Q: What does r²SCAN0 give for Ca2PdPtH8 [C2/m] (remark: doubtful: it includes the strain energy of another functional's geometry)?
A: The energy of mixing from CaPtH4 and CaPdH4 in the Immm structure is 0.081 meV/atom.